Simulation summary

Task: estimate the HSE06 result for In on Hf's site next to La on Hf's site in monoclinic HfO2 (P21/c) (charge -1, spin 1/2, about C1 symmetry, nucleus: O with 1 Hf at 2.06 Å, 1 In at 2.08 Å, 1 O at 2.12 Å and 1 La at 2.35 Å, 2.12 Å from the atom with the most spin) (remark: this charge is never the stable one).
Answer: p-projected spin magnetization within the atom's PAW sphere 0.405 electrons